## zinc-blende ZnSe in F-43m, Li on Zn's site next to a vacancy of Se, charge -1, atom: Li with 3 Se at 2.47 Å, part of the defect
r2SCAN ΔSCF results
remark: such values missed their lab check, which had only other elements
Li 1s BE shift referenced to the lithium-on-zinc defect with charge -1: 0.89 eV
initial-state term of ΔEB(Li 1s) (reference: Li on the Zn site, defect charge -1): 0.80 eV
final-state contribution to the Li 1s core-level shift relative to Li on the Zn site in charge state -1: 0.09 eV